With rev-vdW-DF2//r²SCAN+rVV10, we obtain for ZnEt2 adsorbed on bare amorphous HfO2 (coverage 0.84 per nm², intact) (remark: not checked against measurements; one small patch, and a learned potential made the glass; at best metastable, as a reacted form is lower in r2SCAN+rVV10) an E$_{ads}$ (negative for stable adsorption) of -1.30 eV.